Crystal & Symmetry & Case & Method & Remark & Result \\
\hline
Y-Pd-Au-Ag compound YPdAuAg & I-4m2, No. 119 & (100) surface, 8.3 Å thick film & DFT-r2SCAN & - & calculated band gap 0.0 eV \\
Mg-La-Ru compound MgLaRu & P31m, No. 157 & H_{i}^× defect, 27-atom supercell & DFT-PBEsol & - & density of states within about 0.4 eV of the Fermi level 0.546 states/eV per atom \\
Zn2SnGeN4 & I-4, No. 82 & In_{Zn} defect (site 1 of 2), 1 of 8 replaced & OFR2 & doubtful: it includes the strain energy of another functional's geometry & substitution energy 1.2 eV \\
Lu-Au-In compound Lu2Au2In & P4/mbm, No. 127 & (100) surface, 7.7 Å thick film & DFT-HSE06 & doubtful & density of states within about 0.2 eV of the Fermi level 0.549 states/eV per atom \\
Hf4GeSi & I422, No. 97 & V_{Hf}^× defect, 24-atom supercell & vdW-DF-C09 & - & density of states within about 0.4 eV of the Fermi level 0.689 states/eV per atom \\
Ga4AlSb5 & F222 & Se substituting for Sb (site 3 of 3), 1 in 15 & r2SCAN+SOC & doubtful: it includes the strain energy of another functional's geometry & substitution energy -0.7 eV \\
strontium bismuth hafnium oxide SrBi2HfO6 & R3, No. 146 & - & DFT-PBEsol & doubtful & hole mass (harmonic mean over directions) 2.526 m_e \\
Ba-Sn-Bi compound Ba2SnBi2 & Immm, No. 71 & (010) surface, 11.1 Å thick film & DFT-PBEsol & - & work function 3.6 eV \\
BiAsS3 & Pnma, No. 62 & - & PET-OMat-S (machine-learned potential) & - & bulk modulus 18 GPa \\
Sn2Ge5Si & Cm, No. 8 & Si_{Sn}^× defect (next to 1 Ge, 2 Si and 1 Sn), 32-atom supercell & DFT-PBEsol & doubtful: it relaxed to a cell whose proportions differ from the given one's by over 8% & density of states within about 0.4 eV of the Fermi level 0.072 states/eV per atom \\
CsHF & C2/m, No. 12 & O_{F} defect, 1 of 8 replaced & DFT-r2SCAN & - & substitution energy 2.9 eV \\
Mg3BN3 & P4/mmm, No. 123 & Sn_{B} defect, 1 of 4 replaced & DFT-PBEsol & - & net spin moment of the cell 0.906 μB; largest spin moment on one atom 0.144 μB \\
Sn3Ge3STe5 & P1 & neutral Ge vacancy (next to 2 S and 4 Te), 24-atom cell & DFT (LDA) & - & calculated widest gap near the Fermi level 0.307 eV; calculated gap between filled and empty levels 0.000 eV \\
InGa3N2As2 & P3m1, No. 156 & V_{In}^× defect, vs. pure elements, 32 atoms/cell & r2SCAN+D4 & doubtful: it includes the strain energy of another functional's geometry & formation energy -0.8 eV \\
BaZrIr & P4/nmm & - & DFT-r2SCAN & - & formation energy -0.6 eV/atom \\
AlB2-type TaB2 & - & Te_{B} defect, 1 of 16 replaced & DFT-r2SCAN & - & substitution energy 10.8 eV \\